DFT results

According to transition-state theory on ωB97M-V//r2SCAN+rVV10, (benzene)(1,3-cyclohexadiene)ruthenium adsorbed on a full inhibitor layer of (dimethylamino)trimethylsilane (bound by SiMe3(NMe2) + H* → SiC3H9* + C2H7N; 2.8 per nm²) on amorphous SiO2 with 4.1 OH per nm² (1.45 nm² cell, gas at 10 Pa) (remark: not checked against measurements; one patch of a glass that a learned potential made; the slab has a lower form; with estimated vibrations) has a base-10 logarithm of the equilibrium fractional coverage of the intact adsorbate at 250 °C, without reactions of -7.4.